Computed values

Zn and Nb co-doped wurtzite GaN (33.3% and 16.7% of cation sites, respectively), cell and ions relaxed to zero stress, single Ga24Zn16Nb8N48 SQS cell / GGA-PBEsol (remark: not checked against measurements) / open-circuit longitudinal sound velocity along the c axis 6.51 km s⁻¹
(31-40) 180° domain wall in wurtzite LiI, at -3% biaxial strain transverse to the polar axis, IDB* domain wall, kink-to-kink distance 3½ cells, step carried by the kinks already present / r²SCAN+rVV10 (remark: this method missed its lab check) / excess length normal to the domain wall 6 pm
O-vacancy defect with NH added, near the a-Al2O3/a-InGaZnO4 heterointerface, depth in a-Al2O3 = 5.1 Å, relative to interface 1 / r²SCAN (remark: one site in one model; shallow levels aren't counted) / equilibrium charge state for EF = E_VBM of a-InGaZnO4 2 e / stable charge state with the Fermi level at the conduction band minimum of a-InGaZnO4 0.00 e
AlAs, carbon incorporated on the arsenic sublattice / DD-RSH-CAM + a hydrogenic model with r²SCAN's band mass (remark: this method missed its lab check) / (0/−) defect level above the top of the valence band 0.10 eV / (0/−) defect level below the bottom of the conduction band 2.14 eV
In-Ga-Zn oxide (amorphous, 3:1:1 metal atomic ratio), In atom (neighbours O at 2.11, 2.11, 2.18, 2.21 and 2.31 Å; nearest metal Zn at 3.07 Å; 1.97 Å from the defect) with the most spin in its sphere at an O vacancy (charge +1; the missing O was bonded to 3 In; nearest metals In at 2.0 Å, In at 2.1 Å, In at 2.3 Å, In at 3.3 Å and Ga at 3.6 Å) / HSE06 on r²SCAN geometries (remark: a learned potential made the glass; it may ionize in a larger cell; this form is never the stable one in HSE06) / local s spin magnetization inside the PAW sphere 0.049 electrons / spin-up minus spin-down p occupancy of the atom's PAW sphere 0.030 electrons / d-projected spin population within the atomic PAW sphere 0.011 electrons
Ti(NH2)F3(a) → TiF3(a) + NH2(a), TiN(100), N/Ti termination / r²SCAN+rVV10//rev-vdW-DF2 (remark: the same calculation in rev-vdW-DF2 missed its lab check) / ETS − EIS, with the adsorbed reactant as initial state 2.06 eV
gas-phase dissociative ionization e⁻ + ZnMe2(NH3) → ZnMe(NH3) + CH3⁺ + 2 e⁻ / PBE0-D3(BJ)//ωB97X-D3(BJ) (remark: not checked against measurements) / thermochemical threshold at 0 K 13.06 eV
HfO2:Ba (Pca2₁, 6.25% cation-site substitution, 3.12% of O sites vacant for charge balance), (001) epitaxial film, 0% biaxial strain, alloy modeled by one Hf30Ba2O62 SQS / r²SCAN+rVV10 (remark: not checked against measurements) / ⟨ε^S⟩, static relative permittivity 21.6 / out-of-plane static dielectric constant at fixed strain 23.2 / average high-frequency dielectric constant ε∞ 4.69 / long-axis (a) static dielectric constant, strain-clamped 19.9 / static relative permittivity εr along the b axis at constant strain 21.7 / εc at fixed strain (static, polar axis) 23.2
Si dangling bond (backed by two N and one O) with added Br near the interface of SiO2 on Si3N4, depth in a-Si3N4 = 0.7 Å, relative to interface 2 / r²SCAN (remark: one site in one model; the site was built around H, so may be tight; a lower structure may be missing; not checked against measurements) / binding energy of Br relative to a free Br atom (positive if bound), charge state 0 before and after binding 3.36 eV / energy required to remove the Br atom to a free atom, with the Fermi level at midgap of amorphous Si3N4 3.30 eV / energy released on binding a free Br atom, with the Fermi level at the conduction-band minimum of amorphous Si3N4 1.53 eV
reaction NbH3Cp2* → NbH3(Cp)* + (Cp)* on Si-terminated NbSi2(10-12) / harmonic transition-state theory on optB88-vdW//rev-vdW-DF2 (remark: the same calculation in rev-vdW-DF2 missed its lab check on barriers) / log10 k_fwd (s⁻¹) at 200 °C 8.1 / log10 k_fwd (s⁻¹) at 300 °C 8.8 / log10 k_fwd (s⁻¹) at 400 °C 9.3 / log10 of the reactive uptake coefficient per gas-surface collision at T = 300 °C 0.0
gaseous SiHMe3, name: trimethylsilane / ωB97M-V//ωB97X-D3(BJ) / energy change of the cation on relaxation from the neutral geometry -1.01 eV
gaseous GeCl3(OPh), name: trichloro(phenoxy)germane / B2GP-PLYP-D3(BJ)//ωB97X-D3(BJ) (remark: not checked against measurements) / vertical ionisation energy (VIE) 9.06 eV / adiabatic ionization energy 8.44 eV / vertical electron affinity 0.33 eV / EA_adiab 1.74 eV / anion VDE 3.40 eV
amorphous In-Zn-O with In:Zn = 5:1, In atom (bonded to 6 O; to 5 O without the defect; 3.98 Å from the defect) at interstitial H (charge +1; as a hydroxyl; nearest metals In at 2.4 Å, In at 2.5 Å, In at 2.6 Å, In at 2.8 Å and In at 3.3 Å) / r²SCAN (remark: not checked against measurements; a learned potential made the glass; without the cell's charged background, about 0.2 eV higher per unit of positive charge; with the core hole its sign may differ) / initial-state ΔBE(In 1s) vs. the In mean in the defect-free film 0.21 eV / defect-induced initial-state shift in the In 1s binding energy of the same atom -0.04 eV
Pt [Fm-3m], (111) cleavage through a layer of interstitial H, H areal density 3.72 nm⁻², i.e. 1 per 4 in-plane primitive cells, uncharged cell, interlayer spacing 2.27 Å at the cut / r²SCAN (remark: a lower, probably false magnetic state was set aside) / E_seg per H atom (bulk → relaxed cleavage surface, negative values weaken cohesion) -1.19 eV / relative change in relaxed W_sep vs. the pure crystal -20.8 %
SiC [P63mc], interstitial He at the single Shockley stacking fault (4,2) on (0001), 6H polytype, Zhdanov numbers counted towards the Si face, charge 0 / PBEsol on r²SCAN geometries (remark: not checked against measurements) / ΔE_seg (most stable site in or adjacent to the fault, < 0 if bound) 0.000 eV
the gas-phase reaction Al(NMe2)2(OiPr) → Al(NMe2)2 + OiPr / PBE0-D3(BJ) (remark: not checked against measurements) / bond dissociation enthalpy at 298 K 459.4 kJ/mol / ΔS of reaction at T = 298 K and p = 1 bar 188 J/(mol K)
ZrTi2Ni9 [R-3m], r2SCAN structure / GGA-PBEsol / ρ₀λ product along a (constant mean free path approximation) 59.8 ×10⁻¹⁶ Ω m² / resistivity–mean free path product for transport along c, constant-λ approximation 29.5 ×10⁻¹⁶ Ω m² / ρλ product (constant mean free path, from the direction-averaged conductivity) 44.5 ×10⁻¹⁶ Ω m²
gaseous CoBr3⁺, quartet, rearranged, cation of: cobalt tribromide / ωB97X-D3(BJ) / harmonic wave number ν̃ of vibration 1 of 6 in order of increasing energy 25 cm^-1 / harmonic wave number ν̃ of vibration 2 of 6 in order of increasing energy 33 cm^-1 / harmonic wave number ν̃ of vibration 3 of 6 in order of increasing energy 99 cm^-1 / harmonic wave number ν̃ of vibration 4 of 6 in order of increasing energy 140 cm^-1 / harmonic wave number ν̃ of vibration 5 of 6 in order of increasing energy 337 cm^-1 / harmonic wave number ν̃ of vibration 6 of 6 in order of increasing energy 395 cm^-1
α-cristobalite SiO2(101) with 4.9 single silanols per nm², Cl atom (in ClH2Si; bonded to Si; accepting an H bond from O) of the adsorbed product of the step O-SiMe3* + SiH2Cl2 → O-SiH2Cl* + SiMe3Cl (earlier: SiMe3(NMe2) binds at O-H and loses NMe2 as HNMe2), coverage 0.61 per nm² / r²SCAN on r²SCAN+rVV10 geometries (remark: the product may have lower forms) / net Bader charge of the chlorine atom in the ground state -0.76 e / final-state Bader charge of Cl, including the core-hole charge 0.03 e / gain in QTAIM electron population of the adsorbate due to the core hole (exaggerates the charge transfer) 0.11
beta-Ga2O3 [C2/m], nickel incorporated on the gallium sublattice, Ga site surrounded by 6 O atoms averaging 2.00 Å away, m_tot(q = 0) = 1 μB, m_tot(q = -1) = 2 μB / DD-r²SCAN (remark: the host also self-traps holes; from an extrapolated curve; such barriers missed their lab check, and real ones can be far lower) / classical hole trapping barrier from configuration-coordinate potential energy curves, defect charge -1 before capture 0.25 eV
amorphous Al2O3 surface bearing 7.2 OH groups per nm², reaction O-H* + MoO2Cl2 → O-MoO2Cl* + HCl at a full inhibitor layer of CF3C2H4SH (bound by CF3C2H4SH + OH* → C3H4SF3* + H2O; 2.7 per nm²), less one molecule per cell,, 1.11 nm² surface unit cell, gas-phase pressure of 10 Pa / transition-state theory on HSE06-D3(BJ)//r²SCAN+rVV10 (remark: not checked against measurements; from a constrained structure, not a true saddle; one patch of a glass that a learned potential made; the slab has a lower form; with estimated vibrations) / log10[k(400 °C)/s⁻¹] for the adsorbed precursor state reacting 2.4
antipolar orthorhombic (Pbca) HfO2 with Al on 6.25% of the cation sites, Ce on 3.12% of the cation sites and compensating vacancies on 1.56% of the O sites, stress-free, one quasi-random Hf29Al2CeO63 cell / LDA (remark: not checked against measurements) / computed band gap Eg (counting any defect levels) 2.08 eV
Hf0.5Zr0.5O2:Ga (Pca2₁, 18.8% cation-site substitution, 4.69% of O sites vacant for charge balance), stress-free, one Hf13Zr13Ga6O61 SQS, monodomain, 1 = long axis, 3 = polarization direction with fluorite as the nonpolar reference / HSE (remark: not checked against measurements) / elastic constant C11 255 GPa / elastic constant C22 342 GPa / elastic constant C33 321 GPa / elastic constant C23 110 GPa / elastic constant C13 67 GPa / elastic constant C12 109 GPa
gas-phase reaction SnF(OH)3 → SnF(OH)2 + OH / PBE0-D3(BJ) / interatomic distance from tin to the oxygen atom of the leaving ligand in the reactant 1.937 angstrom / overall Wiberg-Mayer bond order between the leaving ligand and the rest of the complex 0.77 / relaxed stretching force constant of the bond being broken 356 N/m / net Bader charge on the leaving group in the reactant -0.61 e / bond snapping energy (electronic, unrelaxed fragments) 370 kJ/mol
In-Ga-Zn oxide (amorphous, 2:2:1 metal atomic ratio), O atom (bonded to 1 In and 2 Ga; 3.74 Å from the defect) at interstitial H (charge -1; as H on metal; nearest metals Ga at 1.8 Å, In at 2.0 Å, In at 2.7 Å, In at 3.0 Å and Ga at 3.0 Å) / r²SCAN (remark: not checked against measurements; a learned potential made the glass; usually not the lowest form at this charge; without the cell's charged background, about 0.2 eV higher per unit of positive charge; with the core hole its sign may differ) / initial-state ΔBE(O 1s) vs. the O mean in the defect-free film -0.03 eV / defect-induced initial-state shift in the O 1s binding energy of the same atom -0.25 eV
amorphous Al2SiO5 network, one H2O molecule, at one supercell's bottleneck, ringed by 4 Al, 2 Si and 6 O atoms and centred 1.58 Å from the nearest atom of the empty host, with a closest H–O contact of 1.35 Å / r²SCAN+rVV10 (remark: a learned potential made the glass; for the intact gas, which may also react with the glass; a lower path may be missing) / jump distance 5.0 angstrom / max net atomic shift over the hop (glass atoms only) 1.3 angstrom / ΔE‡ for that one hop from the shallower to the deeper site (coarser settings) 1.57 eV / energy barrier for that single jump from its lower-energy side at coarser settings 2.14 eV
In-Ga-Zn oxide (amorphous, 10:1:1 metal atomic ratio), O atom (bonded to 4 In; 3.83 Å from the defect) at interstitial H (charge -1; as a hydroxyl; nearest metals Ga at 2.4 Å, In at 2.8 Å, In at 3.0 Å, In at 3.1 Å and In at 3.1 Å) / LAK on r²SCAN geometries (remark: such values missed their lab check; a learned potential made the glass; metals trap two of the electrons, and in HSE06 such forms are almost never as stable as charge +1; includes a lasting rearrangement of the glass) / ¹⁷O QCC (C_Q) 2.18 MHz
otherwise clean InP(110) surface, reaction Ga(CH3)2* → GaCH3* + CH3(g) (desorption of a radical) at a surface P atom, surface supercell of 1.47 nm² / r²SCAN+rVV10 (remark: not checked against measurements; includes a rearrangement of the surface) / desorption energy 2.80 eV
Si, titanium at a substitutional site, charge -1, spin 1/2, about D2d symmetry, nucleus: Si with 4 Si at 2.35 to 2.36 Å, 5.95 Å from the atom with the most spin, mean of 4 alike / PBEsol on HSE06 geometries (remark: sensitive to the k-mesh; the isotropic part lacks core polarization) / ²⁹Si a_iso 1.01 MHz / silicon-29 dipolar hyperfine coupling constant (A∥ − A_iso)/2 0.15 MHz
IrAl [Pm-3m], interstitial N / r²SCAN / relaxation volume V_rel calculated with a supercell of 216 lattice sites 10.3 Å³ / minimum interatomic distance between the defect atom and Ir 1.97 angstrom / Q_Bader(N), defect atom -2.12 e
W [Im-3m], argon at a substitutional site / r²SCAN + defect scattering theory (remark: spin-orbit coupling would change it) / dρ_0/dc (c → 0) 12.2 μΩ cm per at.%
amorphous Si3N4 (NH2: 4.3 nm⁻², NH: 4.3 nm⁻²), surface N atom (bonded to 2 H and Si, and to Hf of the adsorbate; level with the adsorbate-free surface's top heavy atom) beside intact adsorbed HfI4, coverage 0.86 × 10¹⁴ cm⁻² / PBEsol ΔSCF on r²SCAN+rVV10 geometries (remark: its lab check passed, but had no case like this; one small patch, and a learned potential made the glass; the surface is metastable, as it has a lower form; at best metastable, as a reacted form is lower) / binding energy Eb of the nitrogen 1s level with respect to the vacuum level of the surface without adsorbates (calibrated to one measured line) 403.23 eV / N 1s relative binding energy (substrate line set to zero) 2.06 eV